Calculated properties

Ag(100)/MgO/MgO/NiO stack under 0.5% compressive strain
functional: VASP (PBE+U)
electron work function: 3.65 eV
energy of ordering: 49.1 meV
work of separation W_sep: 0.393 J/m2